Computed values

[LDA on r2SCAN+rVV10 geometries] substrate-free HfO₂ film 3 cation layers thick, cut parallel to the (101) plane of the tetragonal P42/nmc crystal, indexed on a 3.6 × 3.6 × 5.2 Å cell, bare (remark: not checked against measurements; it may have no barrier to the lower form; only metastable): surface energy per unit area (mean of both faces) = 1.47 J/m^2, total energy relative to the bulk m-phase (P21/c) = 797.5 meV per cation, unsigned vacuum potential jump ΔV_vac between opposite faces = 0.00 eV
[r2SCAN+rVV10] substrate-free SnO₂ film (tetragonal rutile, P42/mnm) with (001) orientation and 10 layers of cations, with 1 HF taken up on each face per 23 Å² cell (remark: not checked against measurements): surface energy per unit area (mean of both faces, relative to the crystal and free HF at 0 K) = 0.71 J/m^2, E_rel (refs. bulk P42/mnm rutile and free HF, 0 K) = 198.6 meV per cation, average adsorption energy E_ads per HF molecule, referenced to the clean slab (negative if favourable) = -2.307 eV
[r2SCAN on r2SCAN+rVV10 geometries] a free-standing (001) film of 4 cation layers cut from antipolar orthorhombic (Pbca) Hf0.5Zr0.5O2, indexed on a 10.0 × 5.2 × 5.1 Å cell, Hf and Zr in alternate planes, bare (remark: not checked against measurements; it may have no barrier to the lower form; only metastable): surface energy per unit area (mean of both faces) = 1.86 J/m^2, total energy relative to the bulk m-phase (P21/c) = 803.0 meV per cation, unsigned vacuum potential jump ΔV_vac between opposite faces = 0.00 eV
[one-shot HSE06 on r2SCAN+rVV10 orbitals and geometries] a free-standing (110) film of 6 cation layers cut from rutile (P42/mnm) GeO2, 2×1 cell, bare (remark: not checked against measurements): surface energy per unit area (mean of both faces) = 1.05 J/m^2, energy relative to bulk rutile (P42/mnm) = 195.4 meV per cation
[HSE06 on r2SCAN+rVV10 geometries] substrate-free ZrO₂ film 6 cation layers thick, cut parallel to the (001) plane of the tetragonal P42/nmc crystal, indexed on a 3.6 × 3.6 × 5.2 Å cell, bare (remark: not checked against measurements; it may have no barrier to the lower form; only metastable): surface energy per unit area (mean of both faces) = 1.27 J/m^2, total energy relative to the bulk m-phase (P21/c) = 437.6 meV per cation, unsigned vacuum potential jump ΔV_vac between opposite faces = 0.00 eV